{"compound": "RhIr intermetallic", "space_group": "C2/m, monoclinic", "method": "r2SCAN", "g(E_F) [per eV per atom]": 0.94}
{"compound": "Fe4Cu2CaBa4F28", "space_group": "C2, monoclinic", "method": "r2SCAN+U", "E_form [eV/atom]": -3.0}
{"compound": "La3PdSn3 intermetallic", "space_group": "C2/m, monoclinic", "method": "r2SCAN", "net spin moment with SOC [μB per formula unit]": 0.70}
{"compound": "rubidium thallium uranium sulfide RbTl2U3S8", "space_group": "R3m, rhombohedral", "method": "r2SCAN+rVV10", "U–S nearest-neighbor distance [Å]": 2.64, "Tl–S nearest-neighbor distance [Å]": 2.94, "Rb–S nearest-neighbor distance [Å]": 3.13}
{"compound": "Sc3Sn7", "space_group": "Cmmm", "method": "r2SCAN", "resistivity–mean free path product along the worst axis [×10⁻¹⁶ Ω m²]": 35.8}
{"compound": "tantalum iron boride TaFe3B2", "space_group": "P6/mmm, hexagonal", "method": "r2SCAN", "average Bader volume per Ta atom [Å³]": 13.4, "average Bader volume per Fe atom [Å³]": 10.2, "average Bader volume per B atom [Å³]": 8.7}
{"compound": "Fe5Co2 intermetallic", "space_group": "C2/m, monoclinic", "method": "r2SCAN", "net magnetization [μB per atom]": 2.4}
{"compound": "TbVB4", "space_group": "Pbam", "method": "r2SCAN", "principal component of the electric field gradient at the vanadium site [×10²¹ V/m²]": 5.50, "EFG asymmetry parameter η at the V site": 0.91, "unsigned quadrupole coupling constant (QCC) of V [MHz]": 6.92, "highest ν_NQR(V) [MHz]": 1.35}